Computed values

monoclinic ZrO2 (space group P21/c), Ir on Zr's site, charge +1, spin 1, about C1 symmetry, nucleus: Zr with 7 O at 2.04 to 2.27 Å, 3.21 Å from the atom with the most spin | HSE06 (remark: hardly checked against measurements for such a metal; the ground state is unsure; the isotropic part lacks core polarization) | b(⁹¹Zr) (axial hf coupling, A∥ = a + 2b) -1.43 MHz